Computed values

| crystal | system | method | net spin on all the Cu atoms [electrons] | net spin on all the Hf atoms [electrons] | net spin on all the O atoms [electrons] | net spin on all the Sc atoms [electrons] |
|---|---|---|---|---|---|---|
| m-hafnium dioxide | Sc-Cu pair (Sc_{Hf}–Cu_{i}), +1 charge state, S = 1/2, symmetry close to C1 | HSE06 | 0.65 | 0.00 | 0.36 | -0.01 |